Simulation summary

[HSE] monoclinic Ni10Pd4CoFe (C2/m), ε_[010] = -0.5%, uniaxial: calculated VBM–CBM gap = 0.0 eV
[OFR2] orthorhombic Mn3NP (Cmcm), spins antiparallel between neighbouring (100) planes: calculated VBM–CBM gap = 0.0 eV